Simulation summary

tetragonal NbFeGa5 in P4/mmm, #123 by DFT-r2SCAN => ρ 7.772 g/cm³, average distance from each atom to its closest neighbor 2.517 Å, cell parameter a 4.025 Å, unit cell dimension c 6.561 Å, Nb-site bond length averaged over the 12 nearest neighbours 2.834 Å